Simulation summary

PbCaSn2O6 (P4/mmm)
functional: AM05
energy of formation: -1.75 eV per atom

Hf2Se3 (R-3, No. 148)
functional: PBEsol
energy of formation: -1.29 eV per atom

Ca2PbI6 (P-31m)
functional: PBEsol+D3(BJ)
energy of formation: -1.85 eV per atom

MgGeBi2 (P4/mmm, No. 123)
functional: rSCAN
remark: doubtful: it includes the strain energy of another functional's geometry
energy of formation: 0.20 eV per atom

Pt2ZnGe2 (P-3m1, No. 164)
functional: TM
remark: doubtful: the cell isn't fully relaxed
energy of formation: -0.33 eV per atom

HfWSnS6 (Cm, No. 8)
functional: rev-vdW-DF2
energy of formation: -0.91 eV per atom

TiCoIrPt (P4_222, No. 93)
functional: N12
remark: doubtful: it includes the strain energy of another functional's geometry
energy of formation: -0.32 eV per atom

Li3CdSc8Ni4 (I4/mmm, No. 139)
functional: PBEsol
energy of formation: -0.25 eV per atom

YInPb2O7 (Imma, No. 74)
functional: r²SCAN
energy of formation: -1.77 eV per atom

Ni3Sb (I4/mmm)
functional: OFR2
energy of formation: -0.11 eV per atom
experimental value: Ni3Sb (δ, Pmmn): formation enthalpy = -0.195 eV/atom

LaErCu2Si2 (P-3m1, No. 164)
functional: PBEsol
energy of formation: -0.64 eV per atom

SrPdF6 (R-3, No. 148)
functional: LDA
energy of formation: -2.50 eV per atom

Ti5Al3 (I4/mcm)
functional: r²SCAN
energy of formation: -0.34 eV per atom

PbGeTe6 (P4/mmm)
functional: MACE-MPA-0 (machine-learned potential)
energy of formation: -0.09 eV per atom

C2N2Se (Cmce)
functional: r2SCAN+D4
energy of formation: 0.67 eV per atom

MnAuIn (I4mm)
functional: PBEsol
energy of formation: 0.06 eV per atom